First-principles data

Se for Si in plane 4 (site 2, with 2 Ge and 2 Si as neighbours) at a contact of amorphous Ti0.50(Si,Ge)0.50 on Si0.5Ge0.5, sample 13 / r2SCAN (VASP, relaxed) / segregation energy from the bulk: -1.22 eV / shift of the electron barrier: -0.726 eV / volume added by the dopant: 7.63 Å³
Al hopping along Si⁰-Si²⁺-O at a rough Si(001)/SiO2 interface (entry 8: Si-Si 2.30 Å, Si-O-Si 132°) with charge +1 / r2SCAN (CP2K, on a learned potential's structure) / energy change in the hop: -1.22 eV / migration barrier: 0.758 eV
O2 on a monolayer of Cd on W(110) at +6% strain, with oxygen at 1/4 ML / PET-MAD (a learned potential) / O2 dissociation barrier: 0.00 eV / O2 dissociative adsorption energy: -5.85 eV
carbon-decorated Σ5(310) grain boundary of molybdenum (solute in interstice 3, 2-fold supercell) / r2SCAN (VASP, on a learned potential's structure, coarse mesh) / segregation energy per defect: -2.52 eV